DFT results

Formula; Space group; Case; Functional; Remark; Defect formation energy relative to the lowest-energy O site at the Al-rich limit where a native defect becomes spontaneous [eV]; Defect formation energy relative to the lowest-energy O site at the Ca-rich limit where a native defect becomes spontaneous [eV]; ΔE_f relative to the most stable O site (midpoint chemical potentials) [eV]
Al4Ca; I4/mmm; interstitial O next to a vacancy of Al, vacancy on the 4e Al site, in a hole beside the vacant site; DFT (r2SCAN); not checked against measurements; 0.46; 0.06; 0.10